Computed values

compound & space group & case & functional & remark & result \\
\hline
ordered PbHf$_{0.5}$Ti$_{0.5}$O$_{3}$ & No. 225 & - & SCAN & - & hole effective mass m$_{h}$* harmonically averaged over directions 0.460 m0 \\
HfGeSi$_{2}$O$_{8}$ & No. 47 & - & SCAN & - & hole effective mass m$_{h}$* harmonically averaged over directions 1.696 m0 \\
ordered KSn$_{0.5}$Ge$_{0.5}$Cl$_{3}$ & No. 6 & (100)-plane biaxial strain: +1.5% & DFT-LDA & doubtful & hole effective mass m$_{h}$* harmonically averaged over directions 0.950 m0 \\
B1 aluminum nitride & - & pressurized to 1.5 GPa & DFT (PBEsol) & - & hole effective mass m$_{h}$* harmonically averaged over directions 0.580 m0 \\
Zn2SiO4 & I-42d & - & r2SCAN meta-GGA & doubtful & hole effective mass m$_{h}$* harmonically averaged over directions 2.796 m0 \\
GeSi$_{5}$C$_{6}$ & No. 156 & - & DFT (PBEsol) & - & hole effective mass m$_{h}$* harmonically averaged over directions 0.596 m0 \\
anti-CdCl2-type caesium oxide & - & - & DFT (PBEsol) & - & hole effective mass m$_{h}$* harmonically averaged over directions 2.218 m0 \\
Hg4Te2SeS & Cm & on the lattice of In4Te2SeS & vdW-DF & doubtful & hole effective mass m$_{h}$* harmonically averaged over directions 0.533 m0 \\
Y$_{2}$Pd$_{2}$SiTe & No. 160 & - & LAK & - & hole effective mass m$_{h}$* harmonically averaged over directions 0.209 m0 \\
ilmenite-type MnNiO$_{3}$ & - & uniaxial [1-100] strain of +1.5% & r2SCAN meta-GGA & not the ground state; doubtful & hole effective mass m$_{h}$* harmonically averaged over directions 1.624 m0 \\
Mo2S3Te & - & sheet, -3% biaxial strain in its plane & r2SCAN meta-GGA & - & hole effective mass m$_{h}$* harmonically averaged over directions 4.763 m0; E$_{strained}$ − E$_{unstrained}$ 29.16 meV/atom; mean normal membrane stress (tension positive) -5.235 N/m \\
Mg3Zn5O8 & Cm & -1.5% biaxial strain in the (100) plane & DFT (PBEsol) & - & hole effective mass m$_{h}$* harmonically averaged over directions 0.701 m0; E$_{strained}$ − E$_{unstrained}$ 3.681 meV/atom; mean in-plane stress σ$_{∥}$ (positive = tensile) -3.203 GPa \\
cubic BAs & F-43m & - & PW91 & - & hole effective mass m$_{h}$* harmonically averaged over directions 0.233 m0 \\
HfSiN$_{2}$O & No. 9 & - & DFT (PBEsol) & doubtful & hole effective mass m$_{h}$* harmonically averaged over directions 1.880 m0 \\
gallium aluminum arsenide (GaAl$_{2}$As$_{3}$) & No. 119 & uniaxial [001] strain of +2% & TASK & - & hole effective mass m$_{h}$* harmonically averaged over directions 0.249 m0 \\
ordered Mg$_{0.5}$Cd$_{0.25}$Zn$_{0.25}$O & No. 6 & - & DFT (PBEsol) & - & hole effective mass m$_{h}$* harmonically averaged over directions 0.815 m0; Voigt–Reuss–Hill shear modulus 35.37 GPa; modulus of elasticity (Hill average) 96.64 GPa; Hill-averaged Poisson ratio 0.366; longitudinal acoustic velocity (polycrystalline average) 5.981 km/s \\